Simulation summary

## Pd$_2$LaCd (R$\bar{3}$m)
r2SCAN results
ρ: 8.704 g/cm³
average nearest-neighbor distance: 2.826 Å
a-axis length: 4.660 Å
lattice constant c: 14.12 Å
mean bond length between the Cd site and its 6 nearest neighbours: 2.768 Å

## SnBa$_5$S$_6$ (C2/m), under biaxial strain of -1.5% in the (100) plane
HSE06 results
longest Ba bond length in the first coordination shell: 3.244 Å
out-of-plane strain normal to (100): 1.413 %

## C16H11BrO (P21/c), at 1.5 GPa
r2SCAN-L results
directionally averaged hole effective mass (harmonic mean): 3.627 m₀

## L12 Pd$_3$Ti (Pm$\bar{3}$m), under biaxial strain of +2.4% in the (111) plane
HSE06 results
theoretical band gap E$_g$: 0.0 eV

## Hf2RhAu3 (P4mm)
PET-MAD-S 1.6 (machine-learned potential) results
formation energy from the elements: -0.7 eV per atom

## CsCrSb2S7 (C2), spins parallel
SCAN0 results
magnetic moment per atom: 0.3 Bohr magnetons per atom

## NbAg$_3$S$_2$Se$_2$ (Cmm2)
LDA+SOC results
theoretical minimum vertical band gap: 1.811 eV

## CTe2 (P42/mnm), at 1 GPa
HSE06+D3 results
theoretical band gap E$_g$: 1.0 eV

## AlIn$_3$As$_4$ (P2/m), same cell size and shape as In$_3$AlSb$_4$
PBEsol results
mean bond length between the As site and its 6 nearest neighbours: 3.000 Å

## La2BiSbO4Te2 (Amm2)
PBEsol results
volume per atom: 20 A^3/atom

## Mg2CdZnTe4 (Cm)
PBEsol results
electron effective mass: 0.11 m₀

## Sn$_2$BiScPb$_2$O$_9$ (Cmmm), same cell size and shape as Ba$_2$ScBiSn$_2$O$_9$
HSE06 results
absorption edge at α = 10 μm⁻¹: 3.738 eV
spectral reflectance at 589 nm: 18.66 %
589 nm refractive index: 2.521
k at 589 nm: 0.000
193 nm refractive index: 2.310
k at 193 nm: 1.518